DFT results

When IrRhAl2 (No. 123) (+2% biaxial strain in the (001) plane) is calculated with DFT-PBEsol, the calculated E_gap is 0.0 eV.
We ran DFT-PBEsol on In2GaAlSb4 (No. 6) (remark: doubtful: the gap is so narrow that the bands may be crossed or inverted) and found that its calculated E_gap is 0.1 eV.